Simulation summary

According to LAK on r2SCAN geometries, an O atom (bonded to 2 In and 1 Ga at 1.86 to 2.21 Å) in indium gallium oxide (amorphous, 1 In per 2 Ga) (quenched, defect-free, sample ID 2) (remark: such values missed their lab check; a learned potential made the glass; the sign means little, as η is near 1) has a ¹⁷O C_Q of 5.48 MHz.
At the HSE06 on r2SCAN geometries level, an O atom (bonded to 2 In and 2 Ga at 2.04 to 2.19 Å) in amorphous 1:2:1 indium-gallium-zinc oxide (quenched, defect-free, sample ID 2) (remark: such values missed their lab check; a learned potential made the glass) shows a ¹⁷O C_Q of -2.38 MHz.
At the LAK on r2SCAN geometries level, an O atom (bonded to 2 Ga and 1 Zn; 3.89 Å from the defect) at an O vacancy (charge 0; the missing O was bonded to 1 In, 1 Ga and 1 Zn; nearest metals In at 1.5 Å, Zn at 1.7 Å, Ga at 2.7 Å, Zn at 2.9 Å and Zn at 3.5 Å) in InGaZnO4 (amorphous, low density, 4.75 g/cm³) (remark: such values missed their lab check; a learned potential made the glass; includes a lasting rearrangement of the glass) shows a ¹⁷O C_Q of -4.19 MHz.
At the LAK on r2SCAN geometries level, an O atom (bonded to 4 In at 2.10 to 2.27 Å) in In2O3 with an amorphous structure (quenched, defect-free, sample ID 2) (remark: such values missed their lab check; a learned potential made the glass) shows a ¹⁷O C_Q of 1.47 MHz.
At the r2SCAN with semicore states level, an O atom (bonded to 4 In and 1 Zn at 1.97 to 2.55 Å) in amorphous In-Ga-Zn oxide (In:Ga:Zn = 5:1:6) (defect-free, quenched sample 1) (remark: such values missed their lab check; a learned potential made the glass) shows a ¹⁷O C_Q of -1.73 MHz.
According to r²SCAN, an O atom (bonded to 3 In and 1 Zn at 2.06 to 2.24 Å) in amorphous 3:1:2 indium-gallium-zinc oxide (quenched, defect-free, sample ID 1) (remark: such values missed their lab check; a learned potential made the glass; the sign means little, as η is near 1) has a ¹⁷O C_Q of 1.26 MHz and an EFG asymmetry parameter η of 0.96.
According to LAK on r2SCAN geometries, an O atom (bonded to 3 In and 1 Zn; 3.17 Å from the defect) at an O vacancy holding one H (charge +1; as H on metal; the missing O was bonded to 4 In; nearest metals In at 2.0 Å, In at 2.2 Å, In at 2.8 Å, In at 3.0 Å and In at 3.6 Å) in indium zinc oxide (amorphous, 5 In per 1 Zn) (remark: such values missed their lab check; a learned potential made the glass; the sign means little, as η is near 1) has a ¹⁷O C_Q of 3.68 MHz.
According to r²SCAN, an O atom (of a hydroxyl; neighbours Ga at 1.85 Å (which has 4 O), Ga at 1.94 Å (5 O); H at 1.008 Å; 1.01 Å from the defect) at interstitial H (charge +1; as a hydroxyl; nearest metals Ga at 2.2 Å, Ga at 2.3 Å, Ga at 2.6 Å, Ga at 2.9 Å and Ga at 2.9 Å) in amorphous Ga2O3 (remark: such values missed their lab check; a learned potential made the glass; includes a lasting rearrangement of the glass) has a ¹⁷O C_Q of 4.69 MHz and an EFG asymmetry parameter η of 0.61.
At the LAK on r2SCAN geometries level, an O atom (bonded to 3 In and 1 Ga; 3.30 Å from the defect) at interstitial H (charge -1; as a hydroxyl; nearest metals Ga at 2.4 Å, In at 2.6 Å, In at 2.6 Å, Ga at 2.8 Å and In at 2.9 Å) in indium gallium oxide (amorphous, 2 In per 1 Ga) (remark: such values missed their lab check; a learned potential made the glass; metals trap two of the electrons, and in HSE06 such forms are almost never as stable as charge +1) shows a ¹⁷O C_Q of -2.72 MHz.
At the HSE06 on r2SCAN geometries level, an O atom (neighbours Zn at 1.88 Å (which has 3 O), Zn at 2.11 Å (4 O), In at 2.15 Å (6 O), In at 2.21 Å (6 O); 2.75 Å from the defect) at an O vacancy holding one H (charge +1; as H on metal; the missing O was bonded to 1 Ga and 2 Zn; nearest metals Zn at 1.9 Å, Ga at 1.9 Å, Zn at 2.3 Å, Zn at 3.5 Å and In at 3.6 Å) in amorphous 1:1:4 indium-gallium-zinc oxide (remark: such values missed their lab check; a learned potential made the glass) shows a ¹⁷O C_Q of -1.92 MHz and an EFG asymmetry parameter η of 0.78.
According to r²SCAN, an O atom (bonded to 2 In, 1 Ga and 1 Zn; 3.23 Å from the defect) at interstitial H (charge -1; as a hydroxyl; nearest metals In at 2.5 Å, In at 2.7 Å, Ga at 2.8 Å, In at 2.8 Å and In at 2.9 Å) in amorphous 2:2:1 indium-gallium-zinc oxide (remark: such values missed their lab check; a learned potential made the glass; metals trap two of the electrons, and in HSE06 such forms are almost never as stable as charge +1) has a ¹⁷O C_Q of 2.57 MHz and an EFG asymmetry parameter η of 0.61.
According to r²SCAN, an O atom (bonded to 2 In and 2 Zn; 3.00 Å from the defect) at an O vacancy holding one H (charge -1; as H on metal; the missing O was bonded to 1 Ga and 2 Zn; nearest metals Zn at 2.0 Å, Zn at 2.0 Å, Ga at 2.1 Å, In at 2.6 Å and Ga at 3.3 Å) in amorphous 5:1:3 indium-gallium-zinc oxide (remark: such values missed their lab check; a learned potential made the glass; metals trap two of the electrons, and in HSE06 such forms are almost never as stable as charge +1) has a ¹⁷O C_Q of 2.51 MHz and an EFG asymmetry parameter η of 0.52.
At the r²SCAN level, an O atom (bonded to 2 In and 2 Ga; 3.34 Å from the defect) at an O vacancy (charge +2; the missing O was bonded to 1 In and 2 Ga; nearest metals Ga at 2.3 Å, Ga at 2.3 Å, Ga at 2.6 Å, Ga at 2.8 Å and In at 3.1 Å) in indium gallium oxide (amorphous, 1 In per 1 Ga) (remark: such values missed their lab check; a learned potential made the glass) shows a ¹⁷O C_Q of -2.97 MHz and an EFG asymmetry parameter η of 0.81.
At the LAK on r2SCAN geometries level, an O atom (bonded to 3 In at 2.05 to 2.14 Å) in indium gallium oxide (amorphous, 3 In per 1 Ga) (quenched, defect-free, sample ID 2) (remark: such values missed their lab check; a learned potential made the glass) shows a ¹⁷O C_Q of 4.46 MHz.
According to r²SCAN, an O atom (bonded to 4 Zn at 1.89 to 1.98 Å) in amorphous Ga-Zn oxide (Ga:Zn = 1:5) (defect-free, quenched sample 2) (remark: such values missed their lab check; a learned potential made the glass) has a ¹⁷O C_Q of -1.63 MHz and an EFG asymmetry parameter η of 0.56.
At the HSE06 on r2SCAN geometries level, an O atom (bonded to 3 In at 2.06 to 2.14 Å) in indium zinc oxide (amorphous, 1 In per 1 Zn) (quenched, defect-free, sample ID 2) (remark: such values missed their lab check; a learned potential made the glass) shows a ¹⁷O C_Q of 5.18 MHz.
At the LAK on r2SCAN geometries level, an O atom (bonded to 1 In and 3 Zn; 3.89 Å from the defect) at interstitial H (charge +1; as a hydroxyl; nearest metals Zn at 2.5 Å, In at 2.6 Å, Zn at 2.6 Å, Zn at 2.6 Å and Zn at 2.6 Å) in indium zinc oxide (amorphous, 1 In per 3 Zn) (remark: such values missed their lab check; a learned potential made the glass) shows a ¹⁷O C_Q of 2.99 MHz.
According to r²SCAN, an O atom (bonded to 2 In and 1 Ga at 1.85 to 2.17 Å) in amorphous 4:1:1 indium-gallium-zinc oxide (quenched, defect-free, sample ID 2) (remark: such values missed their lab check; a learned potential made the glass) has a ¹⁷O C_Q of 4.38 MHz and an EFG asymmetry parameter η of 0.21.
At the HSE06 on r2SCAN geometries level, an O atom (bonded to 3 Ga at 1.84 to 2.03 Å) in indium gallium oxide (amorphous, 1 In per 5 Ga) (quenched, defect-free, sample ID 1) (remark: such values missed their lab check; a learned potential made the glass) shows a ¹⁷O C_Q of 3.62 MHz.
According to r²SCAN, an O atom (bonded to 2 In and 1 Zn; 3.86 Å from the defect) at interstitial H (charge -1; as a hydroxyl; nearest metals In at 2.5 Å, In at 2.8 Å, In at 2.8 Å, In at 3.1 Å and In at 3.4 Å) in indium zinc oxide (amorphous, 2 In per 1 Zn) (remark: such values missed their lab check; a learned potential made the glass; metals trap two of the electrons, and in HSE06 such forms are almost never as stable as charge +1; includes a lasting rearrangement of the glass) has a ¹⁷O C_Q of 5.07 MHz and an EFG asymmetry parameter η of 0.46.
At the LAK on r2SCAN geometries level, an O atom (bonded to 2 Ga and 1 Zn; 3.06 Å from the defect) at an O vacancy holding two H (charge 0; as two H on metals; the missing O was bonded to 3 Ga; nearest metals Ga at 1.6 Å, Ga at 2.2 Å, Ga at 3.1 Å, Zn at 3.2 Å and Ga at 3.3 Å) in gallium zinc oxide (amorphous, 2 Ga per 1 Zn) (remark: such values missed their lab check; a learned potential made the glass; the sign means little, as η is near 1) shows a ¹⁷O C_Q of 5.03 MHz.
At the HSE06 on r2SCAN geometries level, an O atom (bonded to 1 In and 3 Zn; 3.09 Å from the defect) at an O vacancy (charge 0; the missing O was bonded to 1 In and 3 Zn; nearest metals In at 1.6 Å, Zn at 1.8 Å, Zn at 2.3 Å, Zn at 2.4 Å and Ga at 3.6 Å) in amorphous 1:1:2 indium-gallium-zinc oxide (remark: such values missed their lab check; a learned potential made the glass) shows a ¹⁷O C_Q of 1.97 MHz.
At the LAK on r2SCAN geometries level, an O atom (bonded to 2 Ga and 1 Zn; 3.84 Å from the defect) at an O vacancy (charge +2; the missing O was bonded to 4 Zn; nearest metals Zn at 2.2 Å, Zn at 2.6 Å, Zn at 3.0 Å, Ga at 3.1 Å and Zn at 3.2 Å) in gallium zinc oxide (amorphous, 1 Ga per 2 Zn) (remark: such values missed their lab check; a learned potential made the glass) shows a ¹⁷O C_Q of 4.72 MHz.
At the HSE06 on r2SCAN geometries level, an O atom (bonded to 2 In, 1 Ga and 1 Zn; 2.95 Å from the defect) at an O vacancy holding one H (charge +1; as H on metal; the missing O was bonded to 2 In and 2 Zn; nearest metals Zn at 1.8 Å, Zn at 1.9 Å, In at 2.0 Å, In at 2.6 Å and In at 3.7 Å) in amorphous In-Ga-Zn oxide (In:Ga:Zn = 4:2:3) (remark: such values missed their lab check; a learned potential made the glass) shows a ¹⁷O C_Q of -2.44 MHz.